NbTi3C2N2 (P4/mmm, tetragonal), spin-orbit: if heavy by isotropic Eliashberg theory in r²SCAN => T_c (iso. Eliashberg, r2SCAN, incl. any SOC correction) 8.2 K
LiC5 (C2/m, monoclinic), spin-orbit: if heavy by isotropic Eliashberg theory in r²SCAN => T_c (iso. Eliashberg, r2SCAN, incl. any SOC correction) 1.7 K
Sc3Nb4C3N4 (R-3m), spin-orbit: if heavy by isotropic Eliashberg theory in r²SCAN => T_c (iso. Eliashberg, r2SCAN, incl. any SOC correction) 12.8 K
Sc5Zr2TiN8 (I4/mmm), spin-orbit: if heavy by isotropic Eliashberg theory in r²SCAN => T_c (iso. Eliashberg, r2SCAN, incl. any SOC correction) 0.4 K
Ge3Te4 (R-3m, rhombohedral), spin-orbit: if heavy by Eliashberg theory (on r²SCAN's linear response, with PBEsol's spin-orbit correction) => T_c (iso. Eliashberg, r2SCAN, incl. any SOC correction) 5.2 K, anisotropic Eliashberg T_c (r2SCAN, with any spin-orbit correction) 5.6 K, λ 1.01, ω_log 7.6 meV, Sommerfeld constant from r2SCAN with any spin-orbit coupling correction included 21.74 mJ/(mol K²), clean-limit London penetration depth (r2SCAN, with any spin-orbit correction) 73 nm
MoB2 (R-3m), spin-orbit: if heavy by isotropic Eliashberg theory in r²SCAN => T_c (iso. Eliashberg, r2SCAN, incl. any SOC correction) 0.0 K
Ba2Pd2Au (Cmce), spin-orbit: if heavy by Eliashberg theory (on r²SCAN's linear response, with PBEsol's spin-orbit correction) => T_c (iso. Eliashberg, r2SCAN, incl. any SOC correction) 1.2 K, anisotropic Eliashberg T_c (r2SCAN, with any spin-orbit correction) 1.4 K, r2SCAN electron-phonon coupling constant λ including any spin-orbit correction 0.62, ω_log (r2SCAN, with any SOC correction) 6.5 meV, Sommerfeld constant from r2SCAN with any spin-orbit coupling correction included 12.40 mJ/(mol K²), clean-limit London penetration depth (r2SCAN, with any spin-orbit correction) 92 nm
GaVRu2 (Fm-3m, cubic), spin-orbit: if heavy by isotropic Eliashberg theory in r²SCAN => T_c (iso. Eliashberg, r2SCAN, incl. any SOC correction) 0.0 K
LiB2C2 (Pnnm, orthorhombic), spin-orbit: if heavy by isotropic Eliashberg theory in r²SCAN => T_c (iso. Eliashberg, r2SCAN, incl. any SOC correction) 20.5 K
Zr2Sc2YN5 (C2/m, monoclinic), spin-orbit: if heavy by isotropic Eliashberg theory in r²SCAN => T_c (iso. Eliashberg, r2SCAN, incl. any SOC correction) 0.6 K
Ti4NbN4 (I4/m), spin-orbit: if heavy by isotropic Eliashberg theory in r²SCAN => T_c (iso. Eliashberg, r2SCAN, incl. any SOC correction) 2.7 K
In2Ti9N8 (P-3m1), spin-orbit: if heavy by isotropic Eliashberg theory in r²SCAN => T_c (iso. Eliashberg, r2SCAN, incl. any SOC correction) 7.9 K